Calculated properties

[DFT (LDA)] CoPd2 in Immm, orthorhombic, (001) biaxial strain, ε = +2.25%: mean density of states in a window of roughly ±0.2 eV centred on E_F = 0.957 states/eV per atom, mean carrier speed at the Fermi energy = 3.314 10⁵ m/s, degree of spin polarisation around E_F = -69.14 %, maximum spin magnetic moment on a single atom = 1.960 μB, spin-orbit-induced magnetic anisotropy energy (positive for an easy axis) = 0.063 meV atom⁻¹, magnetocrystalline anisotropy energy per unit volume (positive values favor an easy axis) = 0.761 MJ/m³